Relaxed structures from a DFT study of the aqueous cleavage of the Si-H bond of Si-H at a corner of a ten-atom cage cut from silicon and capped with H, as on a (111) face (a cluster model of silicon) by water (helped by NH3); 3 further explicit waters

They can include metastable forms and fragments. Learned potentials proposed many of the starting structures.

The reactants' complex (27 H, 1 N, 4 O and 10 Si atoms, singlet), relaxed in B3LYP-D4 in a continuum of water:
42
pbc="F F F"
Si 1.743 0.59 3.383
Si -0.168 -0.427 4.292
Si -1.991 1.037 4.081
Si -2.367 1.522 1.815
Si -0.451 2.522 0.9
Si 1.384 1.075 1.115
Si 0.924 -0.905 -0.056
Si -0.981 -1.933 0.853
H -1.272 -3.194 0.111
Si -0.618 -2.411 3.122
Si -2.812 -0.475 0.664
O 0.432 -0.27 -4.375
N -1.536 -1.78 -3.288
O 3.016 -1.116 -3.667
O 1.037 2.068 -3.08
O 3.586 1.335 -2.369
H 2.915 -0.318 3.523
H 2.047 1.846 4.124
H 0.064 -0.735 5.733
H -3.21 0.414 4.669
H -1.715 2.296 4.828
H -3.529 2.449 1.684
H -0.171 3.815 1.584
H -0.686 2.813 -0.543
H 2.602 1.726 0.548
H 0.684 -0.595 -1.488
H 2.089 -1.829 0.032
H 0.529 -3.351 3.265
H -1.823 -3.073 3.697
H -4.032 -1.12 1.224
H -3.071 -0.179 -0.773
H 0.237 -0.17 -5.318
H 0.414 2.201 -2.349
H -2.111 -1.226 -2.649
H -1.148 -2.55 -2.736
H -2.173 -2.199 -3.969
H 3.308 -0.321 -3.17
H -0.319 -0.838 -3.993
H 2.666 1.658 -2.535
H 0.739 1.238 -3.531
H 2.105 -0.885 -3.952
H 3.667 1.293 -1.405

The products' complex (27 H, 1 N, 4 O and 10 Si atoms, singlet), relaxed in B3LYP-D4 in a continuum of water:
42
pbc="F F F"
Si -0.298 -0.836 -4.001
Si -1.327 -1.926 -2.196
Si 0.072 -3.659 -1.458
Si 2.132 -2.777 -0.764
Si 3.138 -1.679 -2.578
Si 1.754 0.068 -3.311
Si 1.393 1.571 -1.542
Si 0.375 0.536 0.319
H -1.155 -2.414 3.032
Si -1.655 -0.395 -0.445
Si 1.78 -1.241 0.978
O 2.238 2.689 2.704
N -1.715 3.491 1.192
O -1.403 0.731 3.529
O -3.65 2.023 2.686
O 0.118 1.59 1.531
H -0.08 -1.796 -5.12
H -1.185 0.25 -4.507
H -2.633 -2.498 -2.639
H 0.286 -4.643 -2.557
H -0.574 -4.383 -0.326
H 3.018 -3.887 -0.302
H 3.371 -2.644 -3.69
H 4.464 -1.137 -2.168
H 2.401 0.766 -4.461
H 0.537 2.693 -2.033
H 2.702 2.172 -1.15
H -2.366 -1.085 0.67
H -2.559 0.694 -0.92
H 1.191 -1.962 2.144
H 3.101 -0.709 1.425
H 2.924 2.006 2.687
H 1.449 2.263 2.26
H -2.541 3.117 1.706
H -1.436 4.393 1.59
H -0.92 2.771 1.292
H -1.782 -2.497 3.458
H -0.791 1.016 2.786
H -2.9 1.496 3.068
H -4.077 2.447 3.445
H -1.952 3.622 0.204
H -1.445 -0.236 3.465

An intermediate (27 H, 1 N, 4 O and 10 Si atoms, singlet), relaxed in B3LYP-D4 in a continuum of water:
42
pbc="F F F"
Si 0.295 -2.647 2.97
Si 1.157 -0.865 1.711
Si 0.116 1.125 2.378
Si -2.201 0.93 2.09
Si -2.973 -0.901 3.339
Si -1.985 -2.84 2.47
Si -2.155 -2.71 0.117
Si -1.203 -0.544 -1.45
H -1.803 -1.417 -2.499
Si 0.871 -1.2 -0.598
Si -2.746 0.677 -0.184
O 3.916 1.127 -3.074
N 3.072 2.297 -0.675
O 1.558 0.301 -4.163
O -0.592 0.744 -2.543
O 0.442 2.936 -1.319
H 0.563 -2.411 4.419
H 1.032 -3.891 2.597
H 2.627 -0.737 1.963
H 0.421 1.395 3.814
H 0.647 2.278 1.597
H -2.851 2.182 2.585
H -4.46 -0.961 3.222
H -2.667 -0.691 4.785
H -2.538 -4.028 3.199
H -3.633 -2.958 -0.117
H -1.575 -4.042 -0.317
H 2.009 -0.486 -1.256
H 1.089 -2.645 -0.896
H -2.925 2.063 -0.727
H -4.096 0.046 -0.267
H 3.07 0.809 -3.482
H 4.456 0.33 -2.961
H 3.607 3.146 -0.468
H 3.139 1.659 0.125
H 3.458 1.832 -1.534
H 1.352 0.75 -4.996
H 0.773 0.464 -3.579
H 0.046 2.137 -1.755
H -1.269 1.107 -3.137
H -0.106 3.096 -0.536
H 2.064 2.544 -0.849

An intermediate (27 H, 1 N, 4 O and 10 Si atoms, singlet), relaxed in B3LYP-D4 in a continuum of water:
42
pbc="F F F"
Si 2.402 -1.331 1.456
Si 1.11 -3.02 0.465
Si -0.199 -4.082 2.096
Si -1.626 -2.512 3.099
Si -0.312 -0.869 4.139
Si 1.002 0.218 2.527
Si -0.386 1.202 0.91
Si -1.704 -0.425 -0.17
H -1.857 2.04 -2.554
Si -0.291 -2.042 -1.145
Si -2.992 -1.515 1.468
O 1.938 3.924 -1.615
N 2.217 1.236 -2.371
O -0.77 4.137 -1.8
O -0.103 0.938 -3.897
O -2.737 0.259 -1.275
H 3.186 -0.629 0.398
H 3.369 -1.917 2.426
H 2.008 -4.018 -0.187
H -1 -5.169 1.468
H 0.674 -4.7 3.133
H -2.48 -3.19 4.118
H 0.559 -1.499 5.171
H -1.186 0.124 4.825
H 1.834 1.27 3.182
H 0.473 1.92 -0.068
H -1.269 2.215 1.556
H -1.118 -3.104 -1.789
H 0.557 -1.437 -2.208
H -3.84 -2.563 0.832
H -3.908 -0.539 2.125
H 0.952 4.026 -1.668
H 2.161 4.101 -0.688
H 2.196 2.228 -2.029
H 2.231 0.594 -1.571
H 3.057 1.079 -2.937
H -1.061 4.813 -2.432
H -1.215 3.287 -2.112
H -0.042 1.454 -4.715
H -0.833 1.39 -3.364
H -2.354 1.038 -1.848
H 1.357 1.067 -2.953
